## Cs4BiVCl12 (P-3m1, No. 164)
r2SCAN results
remark: doubtful: it includes the strain energy of another functional's geometry
formation energy: -1.7 eV per atom

## ordered Ba0.5Sr0.5HfO3 (P4/mmm, No. 123)
PBEsol results
electron effective mass: 0.46 electron masses

## CaIn2 (P6_3/mmc, No. 194), biaxial ε_∥ = -2.4%, (0001) plane
r2SCAN results
lattice constant a: 4.785 Å
lattice constant c: 7.906 Å
density: 5.713 g/cm³
mean distance to the nearest neighbour: 2.977 Å
shortest distance from Ca to its first shell of neighbours: 3.184 Å
longest distance from Ca to its first shell of neighbours: 3.953 Å
measured: unstrained CaIn2 (CaIn2 type, P63/mmc): a = 4.9, c = 7.75 Å

## ordered HgS0.5Se0.5 (P3m1, No. 156), biaxial ε_∥ = -1%, (0001) plane
SevenNet-0 (machine-learned potential) results
lowest optical phonon at the zone centre (negative if imaginary): 21.30 cm⁻¹